Simulation summary

Compound	Symmetry	System	Theory	Remark	Result
a-SiO2 (4.1 OH/nm²)	-	O atom (in a molecule with no bond to the surface; bonded to H and C; donating an H bond to O) of intact adsorbed HCOOH, at a coverage of 0.69/nm²	PBEsol ΔSCF on r²SCAN+rVV10 geometries	its lab check passed, but had no case like this; one small patch, and a learned potential made the glass; the surface is metastable, as it has a lower form	O 1s XPS binding energy referred to the vacuum level of the surface before adsorption and calibrated to a single measured peak 540.01 eV; O 1s binding energy shift relative to the substrate peak 1.84 eV
clean TiN(100)	-	bis(ethylbenzene)molybdenum adsorbed on a full inhibitor layer of acetylacetone (enol) (bound by Hacac → C5H7O2* + ½ H2; 3.4 per nm²), less one molecule per cell,, A = 1.78 nm² per cell	r²SCAN+rVV10	its electronic state is in doubt	nearest-neighbour distance from the molecule's Mo to inhibitor H 3.21 Å; h(Mo) of the precursor above the uppermost heavy atom of the unperturbed layer 3.1 Å; net Bader charge of the adsorbed molecule 0.01 e
[CeF3(OH)]⁻ in aqueous solution	-	tetrahedral, doublet	B3LYP-D4/C-PCM with no outer waters	-	highest vibrational wavenumber in the harmonic approximation 3813 cm^-1
wurtzite Ga0.75Sc0.25N with Gd on 16.7% of the cation sites	-	stress-free, one quasi-random Ga28Sc12Gd8N48 cell	DFT (LDA)	not checked against measurements	thickness coupling coefficient kt² 15.7 %
bare α-Al2O3(0001)	-	Cl atom (in Cl4Nb; bonded to Nb; one of 2 alike) of reacted NbCl5 (split into Cl4Nb (on Al and O) and Cl (on Al)), coverage 0.73 per nm²	HSE06 ΔSCF on r²SCAN+rVV10 geometries	its lab check passed, but had no case like this; other products may be lower	Cl 2p3/2 XPS binding energy referred to the vacuum level of the surface before adsorption and calibrated to a single measured peak 203.63 eV
m-hafnium(IV) oxide	-	Rh(i), total magnetization (μB): 0 for q = +1, 1 for q = 0	DD-r²SCAN	one charge is never the lowest (negative U); such values missed their lab check	Eem for electron capture at q = +1 (vertical, if radiative) 0.19 eV; optical ionization energy (vertical) for electron detrapping from charge 0 3.41 eV
the gas-phase dissociative ionization e⁻ + GaCl2(NH2) → GaCl2 + NH2⁺ + 2 e⁻	-	-	ωB97M-V//ωB97X-D3(BJ)	not checked against measurements	thermochemical threshold at 0 K 14.78 eV
bare (110) face of molybdenum	-	reaction MoCl5 → MoCl4* + Cl* at a full inhibitor layer of pyrrole (bound by pyrrole → C4H4N* + ½ H2; 4.6 per nm²), less one molecule per cell,, cell footprint 1.54 nm², gas pressure set to 10 Pa	transition-state theory on optB88-vdW//r²SCAN+rVV10	not checked against measurements; the inhibitors move aside, over an unknown barrier; with estimated vibrations	log10 of the gross forward rate per site in s⁻¹ at 400 °C, not corrected for the reverse reaction 4.1
gas-phase insertion NbH3Cp2 + SiH2 → NbH2(SiH3)Cp2	-	-	ωB97X-D3(BJ)	-	distance in the product between the formerly bonded Nb and H atoms 3.45 Å; residual Nb···H Mayer bond order in the product after cleavage of that bond 0.00; r(Nb–Si) for the bond formed in the product 2.55 Å; product Mayer bond order for the newly created Nb–Si bond 0.87; r(Si–H) for the bond formed in the product 1.50 Å; product Mayer bond order for the newly created Si–H bond 0.94
a-InGaZnO (In:Ga:Zn = 2:1:1)	-	O atom (bonded to 2 In and 2 Ga at 1.99 to 2.21 Å), pristine, quenched model 4	r²SCAN with semicore states	such values missed their lab check; a learned potential made the glass	¹⁷O QCC (C_Q) -1.38 MHz
hexafluoroacetylacetone (enol) adsorbed on hydroxylated monoclinic ZrO2(-111), with 4.5 bridging OH per nm²	-	non-dissociative adsorption, θ = 0.75 nm⁻²	rev-vdW-DF2//r²SCAN+rVV10	not checked against measurements; at best metastable, as a reacted form is lower in r2SCAN+rVV10; a bond of the surface opens	adsorption energy E_ads (negative = exothermic) -1.28 eV
isolated neutral Y–Pd diatomic system	-	spin treatment: unrestricted, state: lowest found	scalar-relativistic CCSD(T)	unlike r2SCAN's	2M_S at R = 0.45 Å 1
gaseous carbon dioxide (CO2)	-	O atom (bonded to C; one of 2 alike), free molecule	r²SCAN+rVV10	-	O-C bond distance 1.16 Å
aqueous-phase reaction of H2O with Si(OH)3-SiH2OH (Si cluster model) that breaks the Si-Si bond	-	in neat water with 3 additional explicit waters, associative route	ωB97M-V/C-PCM//B3LYP-D4	this method missed its lab check	relative free energy of the product complex (PC) at 25 °C, with the sum of the isolated reactants set to zero -118.5 kJ/mol
polar orthorhombic (Pca21) Hf0.5Zr0.5O2 with Ge on 6.25% of the cation sites	-	(111) film at -2% biaxial strain, one quasi-random Hf15Zr15Ge2O64 cell, uniform polarization reversal with the polar and spacer layers swapping roles	DFT (PBEsol)	not checked against measurements	polarization switching barrier 19.6 meV per formula unit; total energy change on polarization reversal with the dopant configuration frozen -0.4 meV per formula unit; spontaneous polarization Ps (half the switched charge along c) 49.2 μC cm⁻²
indium gallium zinc oxide	P2/m, monoclinic	nearest-neighbor V(Zn)–Sn(Ga) pair, ordered rows of gallium and zinc, defect charge -1	DFT (r2SCAN)	such values missed their lab check	initial-state O 1s ΔBE referenced to the defect-free host (1 atom, distance to defect center 3.4 Å, algebraic minimum over 2 nonequivalent sites at that distance) -1.14 eV; O 1s BE shift vs. defect-free bulk in the initial-state approximation (single atom 3.4 Å from the defect centre, higher-valued of 2 environments at this distance) 0.05 eV; ΔEB(O 1s) w.r.t. perfect bulk (initial-state approx., 1 atom, 3.6 Å from defect center) -0.51 eV